compound; space group; system; functional; remark; result
gaseous COF2; -; name: carbonyl fluoride; ωB97X-D3(BJ); -; "harmonic wavenumber (mode 1 of 6 in ascending order) 582 cm-1; harmonic wavenumber (mode 2 of 6 in ascending order) 624 cm-1; harmonic wavenumber (mode 3 of 6 in ascending order) 791 cm-1; harmonic wavenumber (mode 4 of 6 in ascending order) 989 cm-1; harmonic wavenumber (mode 5 of 6 in ascending order) 1271 cm-1; harmonic wavenumber (mode 6 of 6 in ascending order) 1997 cm-1"
α-cristobalite SiO2(101) with 4.9 single silanols per nm²; -; "etch step (*CH2)2(*O)SiF + HF(g) → (*CH2)(*O)SiF2 + *CH3 (HF breaking the Si-C back bond; CH2 in place of two of the site's O neighbours), 1.63 nm² cell"; ωB97M-V//r2SCAN+rVV10; not checked against measurements; "adsorption energy before reaction (negative if bound) -0.62 eV; reaction energy (from the separated reactants to the product) -0.97 eV"
cubic NiAl (nickel monoaluminide); Pm-3m; -; r²SCAN; not checked against measurements; bulk ballistic conductance per area at 300 K (along [011]) 1.03 ×10¹⁵ S/m²
dissociative (e,2e) reaction of gas-phase VOBr2 leading to neutral VOBr and the Br⁺ ion; -; -; B2GP-PLYP-D3(BJ)//ωB97X-D3(BJ); not checked against measurements; thermochemical threshold energy at 0 K 15.33 eV
oxygen vacancy in amorphous InGaZnO4 (cooling rate 270 K/ps); -; 168-atom sample no. 6, Fermi level at the conduction band minimum, against ½O2; HSE06 (relaxed in HSE06); "a learned potential made the glass; not checked against measurements"; "formation energy at the most stable site (charge +2) 2.04 eV; formation energy at the most stable site (charge 0) 2.33 eV"
gaseous Mo(CO)3(OH2); -; name: aquatricarbonylmolybdenum; ωB97M-V//ωB97X-D3(BJ); not checked against measurements; adiabatic ionization energy 7.01 eV
non-crystalline In–Ga–Zn oxide with [In]:[Ga]:[Zn] = 3:1:2; -; "In atom (neighbours O at 2.09, 2.10, 2.13, 2.14 and 2.15 Å; nearest metal Ga at 3.30 Å; 5.22 Å from the defect) at an O vacancy (charge +1; the missing O was bonded to 1 In, 1 Ga and 2 Zn; nearest metals Zn at 2.1 Å, Zn at 2.1 Å, In at 2.5 Å, Ga at 2.9 Å and Ga at 3.2 Å)"; r²SCAN; "a learned potential made the glass; it may ionize in a larger cell; this form is never the stable one in HSE06"; "net s spin on the atom (in its PAW sphere) 0.006 electrons; net p spin on the atom (in its PAW sphere) 0.001 electrons; net d spin on the atom (in its PAW sphere) 0.001 electrons"
acid dissociation [Cu(C3H3O4)(H2O)2] ⇌ [Cu(C3H2O4)(H2O)2]⁻ + H⁺ in water; -; ligand, in any protonation state: malonate; ωB97M-V/C-PCM//B3LYP-D4 with no outer waters and a literature proton hydration energy; the same calculation in ωB97M-V/SMD missed its lab check; pKa at 25 °C 10.1
dissociation step *SiF(CH3)3 → *SiF(CH3)2 + *CH3 on the (0001) facet of Ru; -; -; harmonic transition-state theory on optB88-vdW//rev-vdW-DF2; the same calculation in rev-vdW-DF2 missed its lab check on barriers; "log10 of the forward rate constant in s⁻¹ (200 °C) -0.1; log10 of the forward rate constant in s⁻¹ (300 °C) 1.7; log10 of the forward rate constant in s⁻¹ (400 °C) 3.0; log10 of the backward rate constant in s⁻¹ (300 °C, per site at unit coverages) -2.7; log10 of the reaction probability per collision from the gas (300 °C) -9.2"
a-InGaZnO (In:Ga:Zn = 1:1:2) with one O atom replaced by N; -; at an O site originally bonded to Zn at 1.92 Å, Zn at 1.95 Å, In at 2.11 Å; HISS; "a learned potential made the glass; not checked against measurements, and a related check on crystals missed; one site in one model"; "reaction energy of filling the O vacancy (negative if favourable) (from ½N2, charge 0 when empty and -1 when filled, Fermi level at the conduction band minimum) 0.25 eV; reaction energy of filling the O vacancy (negative if favourable) (from ½N2, charge +2 when empty and -1 when filled, Fermi level at the conduction band minimum) -0.44 eV"
fluorite-type lutetium dihydride; -; r2SCAN structure; LAK + Boltzmann transport with a constant mean free path; the same calculation in r2SCAN missed its lab check; "apparent carrier density from the size of the mean Hall coefficient at 295 K 45.1 ×10²² cm⁻³; Hall mobility at 295 K per nm of mean free path 0.0995 cm²/(V s)"
C11b PdTi2; -; r2SCAN structure; HSE06 + Boltzmann transport with a constant mean free path; the same calculation in r2SCAN missed its lab check; "apparent carrier density from the size of the mean Hall coefficient at 295 K 11.0 ×10²² cm⁻³; Hall mobility at 295 K per nm of mean free path 0.511 cm²/(V s)"